PBEsol0 predicts that the neutral O vacancy (V_{O}) (site 4 of 4) in a sheet of W4S3O5 (36-atom host supercell) (remark: doubtful) has an electron affinity χ of 3.79 eV.